Computed values

Crystal	Space group	System	Theory	Specific surface energy [J/m^2]
ZrBa4N4(-113) surface	P-1	outermost layer N (out of Ba2ZrN2), subsurface Ba (out of BaN), N (out of BaN), Ba2ZrN (out of Ba2ZrN2) and BaN	r²SCAN	0.72
SrCuO2	Cmcm	(010) surface, ending in O over Sr	r²SCAN	0.72
Pt2W(110) surface	Immm	outermost layer Pt2W, subsurface Pt2W	r²SCAN	2.21
Ba2SrBN3	P4/mmm	(110) surface, ending in Ba2SrBN3 over Ba2SrBN3	r²SCAN	0.40
rhombohedral AgBiSe2	R-3m	(0001) surface, ending in half a plane of Ag over Se	r²SCAN	0.39
PrAuSb2	P4/nmm	(100) surface, ending in PrAuSb2 over PrAuSb2	r2SCAN+rVV10	1.02
WTa(100) surface	P4/nmm	outermost layer WTa, subsurface WTa	r²SCAN	3.69
gamma-V2Cu2O7(001) surface	-	outermost layer Cu, subsurface O	r²SCAN	0.72
NbCrGaO6(110) surface	P4_2nm	outermost layer 3 O, subsurface Ga2Cr2Nb2O6	r²SCAN	0.72
VO2(R)	-	(101) face, outermost layer O, subsurface V	r²SCAN	0.94
Sc4TeS2(130) surface	Cmcm	outermost layer Te, subsurface Sc	r²SCAN	0.70
clinopyroxene NaGe2VO6(110) surface	-	outermost layer O, subsurface VO	r2SCAN+U	0.87